First-principles data

Formula	System	Method	Remark	Result
tantalum interfacial diffusion at the coincidence-lattice interface of Rh(111) against Al-terminated Al2O3(0001) in its α phase	3:1 coincidence cell, rotation angle 30°, Al2O3 strained by -2.2% and -2.2%	DFT-r2SCAN	this method missed its lab check; an idealized interface; the cell's two interfaces act on each other across the thin layer	energy penalty for substitutional occupancy by Ta relative to its most stable state there 0.00 eV
diffusion of tantalum along a Σ7 (321)[-111] symmetrical tilt grain boundary in face-centered cubic rhodium	-	DFT-r2SCAN	this method missed its lab check	energy penalty for substitutional occupancy by Ta relative to its most stable state there 0.00 eV; relative stability of the Ta_Rh–V_Rh pair (energy above the most stable Ta state there) 0.98 eV
diffusion of Ta along the fcc Cu Σ5 (210)[001] symmetric tilt GB	-	DFT-PBEsol	the same calculation in r2SCAN missed its lab check	energy penalty for substitutional occupancy by Ta relative to its most stable state there 0.03 eV; relative stability of the Ta_Cu–V_Cu pair (energy above the most stable Ta state there) 0.00 eV; Ta interstitial(cy) energy relative to the Ta ground-state configuration there 0.08 eV